Simulation summary

r2SCAN+rVV10 gives a free-standing (100) slab of monoclinic (P21/c) ZrO2 with 6 cation layers (H2O adsorbed on both faces, 2 per 28 Å² on each) (remark: not checked against measurements) a mean bond length of OH bound to 2 cations (at the surface) of 2.13 Å, a mean Bader charge of OH bound to 2 cations (at the surface) of -0.67 e, a mean bond length of H2O bound to 1 cation (at the surface) of 2.22 Å and a mean Bader charge of H2O bound to 1 cation (at the surface) of -0.01 e.